In5Mn4Fe in P4/mmm by SevenNet-l3i5 (machine-learned potential) (remark: doubtful: it relaxed to a cell whose proportions differ from the given one's by over 8%) => enthalpy of formation 0.23 eV/atom